Calculated properties

Compound; System; Functional; Remark; Result
amorphous In-Zn oxide (In:Zn = 2:1); "O atom (bonded to 4 In; 2.59 Å from the defect) at an O vacancy (charge 0; the missing O was bonded to 3 In and 1 Zn; nearest metals In at 1.6 Å, Zn at 1.8 Å, In at 2.0 Å, In at 2.9 Å and In at 3.7 Å)"; r2SCAN meta-GGA; "such values missed their lab check; a learned potential made the glass; includes a lasting rearrangement of the glass"; "C_Q(¹⁷O) 2.66 MHz; EFG asymmetry parameter η 0.66"
a-InZnO (In:Zn = 5:1); "O atom (bonded to 2 In and 1 Zn; 1.56 Å from the defect) at interstitial H (charge -1; as a hydroxyl; nearest metals Zn at 2.3 Å, Zn at 2.6 Å, In at 2.7 Å, In at 2.7 Å and In at 3.0 Å)"; r2SCAN meta-GGA; "such values missed their lab check; a learned potential made the glass; it may ionize in a larger cell; metals trap two of the electrons, and in HSE06 such forms are almost never as stable as charge +1; includes a lasting rearrangement of the glass; the sign means little, as η is near 1"; "C_Q(¹⁷O) 3.50 MHz; EFG asymmetry parameter η 0.98"
a-InGaZnO (In:Ga:Zn = 3:2:1); "O atom (bonded to 3 In and 1 Ga; 2.80 Å from the defect) at an O vacancy with two H 2.1 and 4.1 Å away (charge +2; as one H on metal and a hydroxyl; the missing O was bonded to 1 In and 2 Ga; the metals nearest to the vacant site are Ga at 2.4 Å, In at 2.5 Å, Ga at 2.6 Å, In at 3.2 Å and In at 3.3 Å)"; HSE06 on r2SCAN geometries; "such values missed their lab check; a learned potential made the glass; the sign means little, as η is near 1"; C_Q(¹⁷O) -1.48 MHz
Ga₂O₃ in the amorphous state; "O atom (bonded to 2 Ga; 3.47 Å from the defect) at interstitial H (charge -1; as H on metal; nearest metals Ga at 1.5 Å, Ga at 2.2 Å, Ga at 2.7 Å, Ga at 2.8 Å and Ga at 2.9 Å)"; LAK on r2SCAN geometries; "such values missed their lab check; a learned potential made the glass; usually not the lowest form at this charge; the sign means little, as η is near 1"; C_Q(¹⁷O) -5.18 MHz
amorphous In-Ga oxide (In:Ga = 1:2); "O atom (bonded to 3 Ga; 3.84 Å from the defect) at interstitial H (charge -1; as H on metal; nearest metals Ga at 1.6 Å, In at 1.9 Å, Ga at 2.9 Å, Ga at 3.3 Å and In at 3.6 Å)"; r2SCAN meta-GGA; "such values missed their lab check; a learned potential made the glass; usually not the lowest form at this charge"; "C_Q(¹⁷O) 5.21 MHz; EFG asymmetry parameter η 0.35"
a-GaZnO (Ga:Zn = 1:2); "O atom (bonded to 1 Ga and 3 Zn; 3.88 Å from the defect) at interstitial H (charge -1; as H on metal; nearest metals Zn at 1.7 Å, Zn at 1.8 Å, Zn at 1.9 Å, Zn at 2.6 Å and Zn at 3.3 Å)"; LAK on r2SCAN geometries; "such values missed their lab check; a learned potential made the glass; usually not the lowest form at this charge"; C_Q(¹⁷O) -2.50 MHz
In₂O₃ in the amorphous state; "O atom (bonded to 4 In; 3.77 Å from the defect) at an O vacancy holding two H (charge +2; as one H on metal and a hydroxyl; the missing O was bonded to 4 In; nearest metals In at 2.1 Å, In at 2.1 Å, In at 2.4 Å, In at 2.6 Å and In at 3.5 Å)"; HSE06 on r2SCAN geometries; "such values missed their lab check; a learned potential made the glass"; C_Q(¹⁷O) 5.50 MHz
a-InGaZnO (In:Ga:Zn = 1:4:1); "O atom (bonded to 3 Ga and 1 Zn; 3.95 Å from the defect) at an O vacancy with one H 3.1 Å away (charge -1; as H on metal; the missing O was bonded to 3 Ga; the metals nearest to the vacant site are Ga at 1.6 Å, Ga at 2.3 Å, Ga at 2.6 Å, Ga at 3.0 Å and Zn at 3.2 Å)"; HSE06 on r2SCAN geometries; "such values missed their lab check; a learned potential made the glass; it may ionize in a larger cell; metals trap two of the electrons, and in HSE06 such forms are almost never as stable as charge +1; includes a lasting rearrangement of the glass"; C_Q(¹⁷O) 2.18 MHz
amorphous Ga-Zn oxide (Ga:Zn = 2:1); "O atom (bonded to 2 Ga and 1 Zn; 3.34 Å from the defect) at interstitial H (charge -1; as H on metal; nearest metals Ga at 1.6 Å, Zn at 2.1 Å, Zn at 2.8 Å, Ga at 2.9 Å and Zn at 3.5 Å)"; HSE06 on r2SCAN geometries; "such values missed their lab check; a learned potential made the glass; usually not the lowest form at this charge; includes a lasting rearrangement of the glass"; C_Q(¹⁷O) 3.62 MHz
a-InGaO (In:Ga = 2:1); "O atom (of a hydroxyl; neighbours In at 2.26 Å (which has 6 O), In at 2.32 Å (6 O); H at 0.973 Å; 0.97 Å from the defect) at interstitial H (charge +1; as a hydroxyl; nearest metals In at 2.5 Å, Ga at 2.6 Å, In at 2.6 Å, Ga at 2.8 Å and In at 2.8 Å)"; HSE06 on r2SCAN geometries; "such values missed their lab check; a learned potential made the glass"; "C_Q(¹⁷O) -6.14 MHz; EFG asymmetry parameter η 0.21"
amorphous In-Ga-Zn oxide (In:Ga:Zn = 1:3:6); O atom (bonded to 1 In, 1 Ga and 2 Zn at 1.85 to 2.28 Å), defect-free, quenched sample 5; HSE06 on r2SCAN geometries; "such values missed their lab check; a learned potential made the glass; the sign means little, as η is near 1"; C_Q(¹⁷O) -3.12 MHz
a-GaZnO (Ga:Zn = 5:1); O atom (bonded to 2 Ga and 1 Zn at 1.84 to 1.97 Å), defect-free, quenched sample 4; r2SCAN meta-GGA; "such values missed their lab check; a learned potential made the glass"; "C_Q(¹⁷O) 5.61 MHz; EFG asymmetry parameter η 0.60"
a-InGaZnO (In:Ga:Zn = 5:1:6); "O atom (bonded to 4 In; 2.89 Å from the defect) at interstitial H (charge -1; as a hydroxyl; nearest metals Zn at 2.4 Å, Zn at 2.4 Å, In at 2.6 Å, In at 2.7 Å and Ga at 3.1 Å)"; HSE06 on r2SCAN geometries; "such values missed their lab check; a learned potential made the glass; it may ionize in a larger cell; metals trap two of the electrons, and in HSE06 such forms are almost never as stable as charge +1"; C_Q(¹⁷O) 2.75 MHz
a-InZnO (In:Zn = 1:2); "O atom (bonded to 2 In and 2 Zn; 2.83 Å from the defect) (the higher in coupling of 2 such) at an O vacancy holding one H (charge -1; as H on metal; the missing O was bonded to 1 In and 3 Zn; nearest metals Zn at 1.9 Å, Zn at 2.1 Å, In at 2.3 Å, Zn at 2.4 Å and Zn at 2.8 Å)"; HSE06 on r2SCAN geometries; "such values missed their lab check; a learned potential made the glass; it may ionize in a larger cell; metals trap two of the electrons, and in HSE06 such forms are almost never as stable as charge +1"; C_Q(¹⁷O) 2.87 MHz
amorphous In-Zn oxide (In:Zn = 1:3); "O atom (bonded to 2 In and 2 Zn; 3.84 Å from the defect) at interstitial H (charge -1; as a hydroxyl; nearest metals Zn at 2.2 Å, Zn at 2.4 Å, Zn at 2.5 Å, Zn at 2.5 Å and Zn at 2.6 Å)"; LAK on r2SCAN geometries; "such values missed their lab check; a learned potential made the glass; it may ionize in a larger cell; metals trap two of the electrons, and in HSE06 such forms are almost never as stable as charge +1"; C_Q(¹⁷O) -1.78 MHz
a-InGaO (In:Ga = 1:5); "O atom (bonded to 3 Ga; 3.07 Å from the defect) at an O vacancy holding one H (charge -1; as H on metal; the missing O was bonded to 1 In and 2 Ga; nearest metals In at 1.8 Å, Ga at 2.0 Å, Ga at 2.2 Å, Ga at 3.3 Å and Ga at 3.5 Å)"; LAK on r2SCAN geometries; "such values missed their lab check; a learned potential made the glass; metals trap two of the electrons, and in HSE06 such forms are almost never as stable as charge +1"; C_Q(¹⁷O) 4.77 MHz
a-InZnO (In:Zn = 1:5); "O atom (bonded to 1 In and 3 Zn; 2.82 Å from the defect) at two interstitial H from a split H2 (charge 0; as one H on metal and a hydroxyl; the metals nearest to either H are Zn at 1.7 Å, Zn at 1.7 Å, Zn at 2.3 Å, Zn at 2.4 Å and Zn at 2.6 Å)"; HSE06 on r2SCAN geometries; "such values missed their lab check; a learned potential made the glass"; C_Q(¹⁷O) 1.55 MHz
amorphous In-Ga-Zn oxide (In:Ga:Zn = 1:1:4); "O atom (bonded to 2 In and 2 Zn; 2.90 Å from the defect) at an O vacancy holding two H (charge 0; as two H on metals; the missing O was bonded to 2 In and 2 Zn; nearest metals In at 2.0 Å, Zn at 2.1 Å, Zn at 2.2 Å, In at 2.9 Å and Ga at 3.1 Å)"; HSE06 on r2SCAN geometries; "such values missed their lab check; a learned potential made the glass"; C_Q(¹⁷O) -3.77 MHz
amorphous In-Ga-Zn oxide (In:Ga:Zn = 3:1:1); O atom (bonded to 3 In at 2.06 to 2.16 Å), defect-free, quenched sample 6; HSE06 on r2SCAN geometries; "such values missed their lab check; a learned potential made the glass; the sign means little, as η is near 1"; C_Q(¹⁷O) 4.37 MHz
a-InGaZnO (In:Ga:Zn = 2:1:3); "O atom (bonded to 2 In and 1 Ga; 3.54 Å from the defect) at interstitial H (charge +1; as a hydroxyl; nearest metals Zn at 2.4 Å, In at 2.5 Å, Zn at 2.7 Å, In at 2.7 Å and Ga at 3.0 Å)"; HSE06 on r2SCAN geometries; "such values missed their lab check; a learned potential made the glass; includes a lasting rearrangement of the glass"; C_Q(¹⁷O) 5.56 MHz
amorphous In-Ga-Zn oxide (In:Ga:Zn = 2:3:1); "O atom (bonded to 1 In and 2 Ga; 3.84 Å from the defect) at an O vacancy (charge 0; the missing O was bonded to 3 In; nearest metals In at 1.4 Å, In at 2.1 Å, In at 2.2 Å, Ga at 3.1 Å and Zn at 3.3 Å)"; LAK on r2SCAN geometries; "such values missed their lab check; a learned potential made the glass; the sign means little, as η is near 1"; C_Q(¹⁷O) -5.06 MHz
a-InGaZnO (In:Ga:Zn = 2:1:1); "O atom (bonded to 3 In; 3.58 Å from the defect) at an O vacancy with one H 3.7 Å away (charge -1; as H on metal; the missing O was bonded to 1 In, 1 Ga and 1 Zn; the metals nearest to the vacant site are In at 2.2 Å, In at 2.6 Å, Ga at 3.3 Å, Zn at 3.6 Å and Ga at 3.8 Å)"; r2SCAN meta-GGA; "such values missed their lab check; a learned potential made the glass; it may ionize in a larger cell; metals trap two of the electrons, and in HSE06 such forms are almost never as stable as charge +1; includes a lasting rearrangement of the glass"; "C_Q(¹⁷O) 5.93 MHz; EFG asymmetry parameter η 0.03"
amorphous In-Ga-Zn oxide (In:Ga:Zn = 4:1:1); "O atom (bonded to 2 In and 1 Zn; 3.61 Å from the defect) at interstitial H (charge +1; as a hydroxyl; nearest metals In at 2.5 Å, In at 2.5 Å, In at 2.8 Å, In at 3.0 Å and In at 3.3 Å)"; LAK on r2SCAN geometries; "such values missed their lab check; a learned potential made the glass"; C_Q(¹⁷O) 4.07 MHz
amorphous Ga-Zn oxide (Ga:Zn = 1:5); "O atom (neighbours Ga at 1.88 Å (which has 4 O), Zn at 1.94 Å (4 O), Zn at 2.05 Å (4 O), Zn at 2.27 Å (4 O); 2.79 Å from the defect) at an O vacancy (charge +2; the missing O was bonded to 4 Zn; nearest metals Zn at 2.1 Å, Zn at 2.6 Å, Zn at 2.7 Å, Zn at 2.8 Å and Zn at 3.4 Å)"; HSE06 on r2SCAN geometries; "such values missed their lab check; a learned potential made the glass"; "C_Q(¹⁷O) 3.12 MHz; EFG asymmetry parameter η 0.63"